At the DFT (r2SCAN) level, the Ni₂AuAl(111) surface (P4/mmm) (treated as non-magnetic) shows a surface energy of 1.7 J m-2.

At the DFT (r2SCAN) level, the (102) surface of gamma-TiCu (P4/nmm) shows a surface energy of 2.1 J m-2.

At the r²SCAN+U level, the MnZrO₃(01-15) surface (R3c) shows a surface energy of 1.5 J m-2.

According to DFT (r2SCAN), the chalcopyrite BeSiN₂(112) surface has a surface energy of 3.4 J m-2.